| Crystal | Symmetry | Theory | Remark | Formation energy [eV per atom] |
|---|---|---|---|---|
| rhombohedral Lu2AsSb | R-3m, rhombohedral | HSE06 | doubtful: it includes the strain energy of another functional's geometry | -1.44 |
| hexagonal ScNbCN | P-6m2, hexagonal | rVV10 | doubtful: it includes the strain energy of another functional's geometry | -1.12 |